rev-vdW-DF2 run on Mn4SeTe3 (space group Pmm2) finished: lattice parameter a = 4.062 angstrom, unit-cell edge length b = 4.064 angstrom, lattice parameter c = 12.05 angstrom, density = 5.687 g/cm3, average distance from each atom to its closest neighbor = 2.587 angstrom, shortest Te nearest-neighbour distance = 2.652 angstrom
PBE run on Sr2HfSnO6 (space group C2/m), at 3 GPa finished: electron band mass = 0.39 mₑ
LDA run on Hf2TiGeO8 (space group Cm) (remark: doubtful) finished: hole effective mass m_h* harmonically averaged over directions = 4.858 mₑ
PBEsol run on LiPdAl2 (space group Fm-3m) finished: electronic density of states near the Fermi level (within about 0.2 eV) = 0.225 states/eV per atom, mean carrier speed at the Fermi energy = 10.70 10⁵ m/s
LDA run on GaAlN2 (space group P3m1) finished: hole effective mass m_h* harmonically averaged over directions = 0.678 mₑ
PBEsol run on MgGeN2 (space group P3m1), pressurized to 12 GPa finished: mean atomic volume = 11 A^3/atom
PBE run on Cu2Ni3Sn2 (space group Cm), (100) in-plane biaxial strain of +1.2% finished: longest Sn–neighbour distance in the first coordination sphere = 3.083 angstrom, strain component in the direction normal to (100) = -2.144 %
PBE run on MgTe (space group F-43m) finished: Poisson's ratio (Voigt–Reuss–Hill average) = 0.288, v_L (polycrystal) = 3.887 km s⁻¹, isotropic aggregate V_S = 2.121 km s⁻¹, Debye temperature derived from elastic moduli = 214.9 K
PBEsol run on SrSnN2 (space group P4/nmm), at 20 GPa finished: mean atomic volume = 14 A^3/atom
WC run on anatase HfO2 (space group I41/amd), pressurized to 9 GPa finished: electron band mass = 0.53 mₑ
PET-MAD-S 1.6 (machine-learned potential) run on scheelite ZrGeO4 finished: C44 = 77.04 GPa
PBEsol run on NbVSe5 (space group Cm) finished: density = 4.765 g/cm3, average distance from each atom to its closest neighbor = 2.350 angstrom, lattice parameter a = 15.49 angstrom, unit-cell edge length b = 4.839 angstrom, lattice parameter c = 5.017 angstrom, angle between the a and c axes of the conventional cell = 92.96 °
PBE+U run on Li2CrNiO4 (space group Imma) finished: lattice parameter a = 5.853 angstrom, unit-cell edge length b = 5.860 angstrom, lattice parameter c = 8.343 angstrom
PBE run on LuNiGa4 (space group Cmcm) finished: lattice parameter a = 4.072 angstrom, unit-cell edge length b = 15.05 angstrom, lattice parameter c = 6.600 angstrom
rev-vdW-DF2 run on GeBi2Te4 (space group R-3m) finished: lattice parameter a = 4.363 angstrom, lattice parameter c = 41.41 angstrom, density = 7.306 g/cm3, average distance from each atom to its closest neighbor = 3.050 angstrom, shortest Bi nearest-neighbour distance = 3.075 angstrom, longest Bi–neighbour distance in the first coordination sphere = 3.273 angstrom; vs observed: a = 4.322 Å (trigonal), density 7.512 g/cm³ (trigonal, calculated from X-ray cell)
rev-vdW-DF2 run on Ti4S3Se4Te (space group P3m1) finished: density = 4.708 g/cm3, average distance from each atom to its closest neighbor = 2.521 angstrom, lattice parameter a = 3.451 angstrom, lattice parameter c = 25.00 angstrom, avg. NN distance at the Ti site (6 neighbors) = 2.553 angstrom
PBE run on Sr2TaO2S2 (space group Imm2) finished: heat of formation = -2.1 eV per atom
PW91 run on CsCuF2 (space group R-3m) finished: electron band mass = 0.52 mₑ
LDA run on TaWS2Se2 (space group P3m1), pressurized to 2 GPa finished: mean atomic volume = 18 A^3/atom
PBEsol run on In2ScGa2AlN6 (space group Cm), uniaxial [001] strain of +0.5% finished: longest N–neighbour distance in the first coordination sphere = 2.210 angstrom, average strain perpendicular to the loading direction = -0.156 %
PBE run on Ni5Au8Cu2 (space group Immm) finished: highest spin moment of any atom = 0.180 μ_B
LDA run on HfTiSi2 (space group P21/m), -1% uniaxial strain along [010] finished: lattice parameter a = 5.074 angstrom, unit-cell edge length b = 3.623 angstrom, lattice parameter c = 6.662 angstrom, density = 7.661 g/cm3, average distance from each atom to its closest neighbor = 2.494 angstrom, shortest Hf nearest-neighbour distance = 2.612 angstrom
PBE run on AlInN2 (space group P3m1) (remark: doubtful) finished: ε_∞ (isotropic average) = 6.505, long-wavelength index of refraction (isotropic average) = 2.550
PBE+D3 run on LiCuBr2 (space group P-4m2) (remark: doubtful: it relaxed to a cell whose proportions differ from the given one's by over 8%) finished: mean atomic volume = 22 A^3/atom
r2SCAN run on hexagonal Ag2O (space group P-3m1), +4.5% biaxial strain in the (0001) plane, other dimensions held finished: lowest zone-center optical phonon frequency (negative if imaginary) = 106.2 cm^-1
LDA run on CdHg4S5 (space group I-4m2), uniaxial [110] strain of +1.5% finished: mean atomic volume = 25 A^3/atom
r2SCAN run on Cd2STe (space group P3m1), ordered P3m1 structure with 38% unlike-atom pairs finished: energy relative to the P3m1 ordering with 25% unlike pairs = 2.576 meV/atom
vdW-DF-C09 run on CoNi3Si8 (space group C2/m), (100) in-plane biaxial strain of +1% finished: mean atomic volume = 13 A^3/atom
PET-OMat-S (machine-learned potential) run on LiAgTa2O6 (space group R32), (0001) in-plane biaxial strain of +3% finished: mean atomic volume = 12 A^3/atom
PBE run on AgInPCl (space group P-6m2), pressurized to 6 GPa finished: relative volume change = -10.89 %
PBE run on In2YAlN4 (space group P3m1), (0001) in-plane biaxial strain of +2.25% finished: strain energy E_s = 9.293 meV/atom, mean in-plane normal stress in the tension-positive convention = 4.371 GPa
PBEsol run on Hf2TiN2O (space group I4/mmm) finished: density = 11.52 g/cm3, average distance from each atom to its closest neighbor = 2.174 angstrom, lattice parameter a = 3.136 angstrom, lattice parameter c = 13.16 angstrom, avg. NN distance at the Hf site (6 neighbors) = 2.215 angstrom